With PET-OMat-S (machine-learned potential), we obtain for BaCaInZn (F-43m) a bulk modulus of 27 GPa.
Calculations on K2ScBiTe4 (P2/m) with DFT-PBEsol yield a bulk modulus of 30 GPa.
Calculations on CaI$_{6}$Th (C2/m) with HSE06+D3(BJ) yield a bulk modulus of 17 GPa.
With DFT-r2SCAN, we obtain for CdHgTe$_{2}$ (I-42d) a bulk modulus of 40 GPa.
Calculations on HgBe2S2Se (R3m) with HISS+SOC yield a bulk modulus of 77 GPa.
Calculations on CuGeAs2 (I-42d) with DFT-PBEsol yield a bulk modulus of 77 GPa.
With MACE-MPA-0 (machine-learned potential), we obtain for Ag$_{2}$Cu$_{2}$SbSn (P4mm) a bulk modulus of 75 GPa.
With DFT (LDA), we obtain for BaIn$_{2}$ (P6/mmm) a bulk modulus of 36 GPa.
With DFT-PBEsol, we obtain for Nb$_{5}$TaTe$_{6}$ (P-62m) a bulk modulus of 134 GPa.
With PET-OMat-S (machine-learned potential), we obtain for RhCu2 (C2/m) a bulk modulus of 169 GPa.
With DFT-PBEsol, we obtain for C$_{3}$W$_{2}$Zr$_{2}$ (R-3m) a bulk modulus of 279 GPa.
Calculations on Al$_{2}$C$_{4}$Mo$_{3}$Ta$_{3}$ (P3m1) with DFT-PBEsol yield a bulk modulus of 232 GPa.